First-principles data

At the r2SCAN+rVV10 level, one Ca atom on free-standing monolayer GaSe with one Se vacancy in the upper face (at the transition state for passing through) shows a height above the sheet's mid-plane of -0.17 Å, a Bader charge of Ca of 1.38 e, a Hirshfeld moment of Ca of 0.00 μB, a net spin moment of 0 μB, a shortest Ca-Ga distance of 2.82 Å and a shortest Ca-Se distance of 2.86 Å.